Simulation summary

crystal  space group  case  functional  result
Cu2HfP2  P-3m1  -  SevenNet-0 (machine-learned potential)  ΔEf -0.63 eV/atom
RuCoGeSi  P2_1  -  GGA-PBEsol  cell length a 4.621 Å; unit-cell edge length b 4.678 Å; cell parameter along the c axis 4.648 Å; D_calc 8.620 g/cm^3; ⟨dNN⟩ 2.346 Å; ∠(a, c) of the conventional cell 90.98 °
(0001)-oriented β-Ge3N4 surface  P6_3/m  4.7 Å thick  HSE06  EA 5.51 eV
Ca3LaSn2  P-3m1  -  GGA-PBEsol  N(E) within ~0.4 eV of EF 0.543 states/eV per atom